[PBE+SOC] löllingite-type ruthenium diarsenide, -0.75% strain applied along the [010] axis: energy relative to the unstrained cell = 1.010 meV/atom, uniaxial stress, positive in tension = -2.528 GPa
[PET-OMat-S (machine-learned potential)] AuCu2I3 in P3m1, +2.4% uniaxial strain along [11-20], other dimensions held: energy relative to the unstrained cell = 2.581 meV/atom, uniaxial stress, positive in tension = 1.109 GPa
[MACE-MPA-0+D3(BJ) (machine-learned potential)] cotunnite HfO2 in Pnma, -2% biaxial strain in the (010) plane: energy relative to the unstrained cell = 12.86 meV/atom, mean in-plane stress, positive in tension = -10.61 GPa
[SevenNet-l3i5 (machine-learned potential)] Au3InBi in P2/m, No. 10, -2% equibiaxial strain in (001): energy relative to the unstrained cell = 1.257 meV/atom, mean in-plane stress, positive in tension = -0.280 GPa